Calculated properties

With a calculation of effective masses (r²SCAN on HSE06's structure, without spin-orbit coupling), we obtain for TeO2 (space group P21/c) a smallest principal effective mass of holes of 0.80 m₀, a largest principal effective mass of holes of 3.06 m₀, a splitting between the top two valence bands at the VBM of 0.29 eV, a smallest splitting between the lowest and next conduction bands near the conduction band minimum of 0.54 eV and a smallest energy separation to the next band among states near the valence band maximum of 0.17 eV. Calculations on Ba2BiAlO6 (space group Fm-3m) with a calculation of effective masses (r²SCAN on HSE06's structure, without spin-orbit coupling) yield a smallest principal effective mass of holes of 1.85 m₀, a largest principal effective mass of holes of 1.85 m₀, a splitting between the top two valence bands at the VBM of 0.00 eV, a smallest splitting between the lowest and next conduction bands near the conduction band minimum of 5.00 eV and a smallest energy separation to the next band among states near the valence band maximum of 0.00 eV.